Computed values

Task: estimate the rev-vdW-DF2//r2SCAN+rVV10 result for the reaction O-H* + HfCp2Cl2 → O-Hf(C5H5)2Cl* + HCl (HfCp2Cl2 = dichlorobis(cyclopentadienyl)hafnium) on SiOCH model surface of methylated a-SiO2 (2.8 Si-CH3/nm², 1.4 OH/nm²) (cell footprint 1.45 nm²) (remark: r2SCAN+rVV10 missed its lab check on barriers; one patch of a glass that a learned potential made; the slab may have a lower form).
Answer: activation energy from the adsorbed state 0.68 eV and apparent barrier (transition state vs. separated reactants) -0.14 eV

Task: estimate the HSE06-D3(BJ)//r2SCAN+rVV10 with a CCSD(T) cluster correction result for the reaction SnH3* + H* → SnH2* + H2(g) (elimination from an adsorbed fragment; the group's H leaves with the other site's H) at the two atoms of one dimer (Ge-SnH3 and Ge-H) on (001)-oriented Si with an otherwise H-saturated 2×1 surface reconstruction (calculated in a cell of 2.36 square nanometers) (remark: not checked against measurements).
Answer: reaction barrier 1.88 eV

Q: What does optB88-vdW//r2SCAN+rVV10 give for the reaction SiH2(NEt2)2 → C8H21N2Si* + H* (by C-H scission; SiH2(NEt2)2 = bis(diethylamino)silane) on bare Mo(110) (1.12 nm² cell) (remark: r2SCAN+rVV10 missed its lab check on barriers; crowded by its periodic images)?
A: The activation energy from the adsorbed state is 0.77 eV.

Task: estimate the rev-vdW-DF2//r2SCAN+rVV10 result for the reaction GeCl4(g) → GeCl3* + Cl* (dissociative adsorption) at two bonded surface atoms (bare Si and bare Si) on Si(110) surface with its remaining dangling bonds terminated by H (cell cross-section 1.25 nm² parallel to the surface) (remark: r2SCAN+rVV10 missed its lab check on barriers).
Answer: activation barrier relative to the adsorbed state 0.05 eV, apparent activation energy (TS relative to the separated reactants) -0.33 eV, Ea,rev 2.50 eV and ΔE‡_overall, largest rise from any state to a subsequent one 0.05 eV

Q: What does ωB97M-V//r2SCAN+rVV10 give for the reaction N-H* + HfCl4 → N-HfCl3* + HCl (first ligand exchange) on (10-10) surface of β-Si3N4 covered by 4.5 NH2 and 4.5 NH per nm² (cell cross-section 1.32 nm² parallel to the surface) (remark: r2SCAN+rVV10 missed its lab check on barriers)?
A: The activation barrier relative to the adsorbed state is 0.61 eV, the apparent activation energy (TS relative to the separated reactants) is -1.66 eV, the reverse activation barrier measured from the adsorbed final state is 0.35 eV and the overall activation energy, largest rise from any state to a later one, with desorption included is 1.63 eV.

Q: What does rev-vdW-DF2//r2SCAN+rVV10 give for the reaction MoCl5 → MoCl4* + Cl* on amorphous HfO2 surface with an OH density of 6.7 nm⁻² (cell footprint 1.19 nm²) (remark: r2SCAN+rVV10 missed its lab check on barriers; includes a rearrangement of the surface; one patch of a glass that a learned potential made; other bonds change too)?
A: The activation energy from the adsorbed state is 0.30 eV.